Computed values

Formula; System; Functional; Remark; Thermodynamically stable charge state for all Fermi levels in the Si0.75Ge0.25 gap [e]
Si dangling bond (backed by three O) with B in place of the Si near the interface of SiO2 on Si0.75Ge0.25(001) strained to Si; 3.6 Å into the amorphous SiO2 from interface 2; DFT-r2SCAN; "one site in one model; shallow levels aren't counted"; 0.00